SnMg2Ba in P4/nmm, #129 | r²SCAN | density 4.12 g cm⁻³ | decomposition energy (negative if stable) 12 meV per atom | E_coh 2.69 eV atom⁻¹ | D(EF) 0.15 per eV per atom
Cr4B in P-4m2, #115, spin polarisation off | r²SCAN | calculated energy gap 0.00 eV
Sc3NbFe6Al2 in P3m1 | r²SCAN | cell volume per atom 14.8 Å^3/atom
Cu3VS3 in P2 | r2SCAN+rVV10 | maximum atomic magnetic moment μ_max 2.11 μ_B | net magnetization 0.00 T | absolute value of the spin polarization at EF 23 % | energy of the lowest non-ferromagnetic order relative to the ferromagnetic state -56 meV per magnetic atom